First-principles data

V3B3C(001) [Cmcm], 5.9 Å thick | HSEsol | work function 4.66 eV
Mg3TiRh4 [R-3m], (11-20) surface, 8.7 Å film | r2SCAN | work function 4.27 eV